Computed values

Q: What does r2SCAN+rVV10 give for SnU3K2S8 in R3m, #160?
A: The effective density of states in the valence band at 300 K is 4.6e+20 cm^-3, the splitting between the top valence band and the next same-spin band is 0.00 eV and the ΔE to VB top of opposite spin is 1.13 eV.

Q: What does r2SCAN meta-GGA give for 6H-perovskite Ru2BiBa3O9?
A: The m_e* (DOS) is 20 m0, the effective conduction band density of states (300 K) is 2.2e+21 cm^-3, the energy offset of the next same-spin conduction band is 0.00 eV, the m_h* is 12 m0, the hole density-of-states effective mass is 12 m0 and the effective density of states in the valence band at 300 K is 1e+21 cm^-3.

Task: estimate the r2SCAN+U result for CaMgCo2F8 in Cmmm.
Answer: B/G ratio 3.05, compressional wave velocity 6.18 km s⁻¹, transverse speed of sound 2.95 km s⁻¹, Debye-averaged speed of sound 3.32 km s⁻¹, θ_D 427 K and κ_min 1.3 W/(m·K)

Task: estimate the r2SCAN meta-GGA result for WTi5C6 in C2/m, #12.
Answer: mean ε2 over 800–2500 nm (interband only, no Drude term) 15

Q: What does r2SCAN+rVV10 give for Ca8As5S in I-4, #82?
A: The R(450 nm) is 35 %, the R(550 nm) is 27 %, the R(633 nm) is 22 % and the R(650 nm) is 21 %.

Task: estimate the r2SCAN meta-GGA result for Eu3SbO6 in R-3, #148.
Answer: bare plasma frequency ω_pl 0.29 eV, Fermi velocity v_F (rms) 0.19 ×10⁵ m/s, product of electrical resistivity ρ and carrier mean free path λ 118 ×10⁻¹⁶ Ω m², ħω_p,min 0.24 eV, ω_p,max 0.32 eV and resistivity–mean free path product along the best axis 105 ×10⁻¹⁶ Ω m²

Task: estimate the r2SCAN+U result for NpCaF6 in Fm-3m, #225.
Answer: volume per atom 21.7 Å³/atom

Task: estimate the r2SCAN meta-GGA result for Ru5Hf4Mg in P4/mmm, #123.
Answer: unscreened plasma energy of the conduction electrons 4.84 eV, energy of the lowest-lying plasmon 12.92 eV, solar absorptance at zero transmittance 48 %, daylight transmittance of a 10 nm film 26 %, hyperbolic bandwidth 0.00 eV and mean ε2 over 800–2500 nm (interband only, no Drude term) 15